Calculated properties

Task: estimate the r2SCAN meta-GGA result for BaSrMg2Rh (Pmmn).
Answer: width of the hyperbolic range of photon energy 0.00 eV, chroma C* 5, lightness L* 78, redness a* 2, yellowness b* 4 and least plasma energy over polarisations 2.47 eV